Computed values

When Si, doped with 10^19.6 cm⁻³ Ga and 10^19.2 cm⁻³ C, grown at 850 °C is calculated with VASP (PBEsol with hybrid band edges), the log10 of the holes per cm³ is 19.60, the acceptor level is 0.0431 eV and the supersaturation is 1.17 eV.
We ran r²SCAN on Pt3Re (#194) and found that its net magnetic moment is 0.00 μB per atom.
When GeSe (Imm2) is calculated with rev-vdW-DF2, the formation energy is -0.25 eV per atom. Experimentally, GeSe (Pnma) has a formation enthalpy of -50.3 kJ/mol (298.15 K).
We ran r²SCAN on Ac3Li2Rh7 (#8) and found that its formation energy is -0.45 eV per atom.